Computed values

- molybdenite (MoS₂) (P6₃/mmc), Sb_{S} center, atoms exchanged with reservoirs of the pure elements: r²SCAN+rVV10 with HSE06 band edges (remark: not converged with the cell's size; not checked against measurements) formation energy ΔEf with the Fermi level at the center of the bandgap 2.06 eV, ground-state defect charge for EF − EV = Eg/2 -1 e
- electron-induced heterolytic cleavage OsOF → OsF⁺ + O⁻ in the gas phase: r²SCAN-D4//ωB97X-D3(BJ) (remark: not checked against measurements) thermochemical reaction threshold ΔE(0 K) 13.43 eV
- reactant complex of the gas-phase oxygen transfer Ru(chd)(CO)2 + N2O → RuO(chd)(CO)2 + N2, singlet; chd: 1,3-cyclohexadiene: ωB97M-V//ωB97X-D3(BJ) (remark: not checked against measurements) H(298 K) − ΣH(free reactants, 298 K) -53.6 kJ/mol
- monolayer H-terminated Si(111) (one H per top Si atom) after uptake of a further 3.5 H atoms per nm², 1.15 nm² supercell: r²SCAN+rVV10 (remark: a rebuilt layer, which a real surface needn't reach; from a provisional projection) initial (pre-modification) average ICOHP of the surviving Si–Si back bonds of a lifted surface Si that gains 2 H from the added atoms -5.55 eV, ICOHP_avg of the unbroken back bonds to Si following modification (raised surface Si bearing 2 added H) -5.52 eV